Calculated properties

crystal & symmetry & case & method & result \\
\hline
Ta2Tl4S11 (010) surface & P-1 & terminated by S over Tl (out of TlS), S, S, S (out of TlS), Ta and S & r²SCAN+rVV10 & Δz of surface S (positive away from the slab center) -0.02 Å \\
Zn2Ge3O8 (110) surface & P4_332 & terminated by half a layer of Ge4O4 over 2 O & r²SCAN & Δz of surface Ge (positive away from the slab center) -0.56 Å; Δz of surface O (positive away from the slab center) -0.01 Å \\